PET-MAD-S 1.6 (machine-learned potential) predicts that Cd2Pb4Se5Te (#164) (+1.5% biaxial (0001) strain at constant perpendicular cell length) has a lowest zone-center optical phonon frequency (negative if imaginary) of 17.97 cm-1.
r²SCAN+D3(BJ) predicts that TaWS2Se2 (P3m1) (+2% biaxial strain in the (0001) plane) has a lowest zone-center optical phonon frequency (negative if imaginary) of 20.40 cm-1.
r²SCAN gives rhombohedral CuO2Sc a lowest zone-center optical phonon frequency (negative if imaginary) of 138.0 cm-1, a mean high-frequency relative permittivity of 5.511, a polarization-averaged long-wavelength refractive index of 2.348 and a ne − no of -0.190.
GGA-PBEsol predicts that As2BaMnOTi (#47) has a lowest zone-center optical phonon frequency (negative if imaginary) of -36.73 cm-1.